Calculated properties

Ti₅Mn₄ (No. 164) by r²SCAN → average partial charge on titanium by Bader partitioning 0.92 e, average partial charge on manganese by Bader partitioning -1.15 e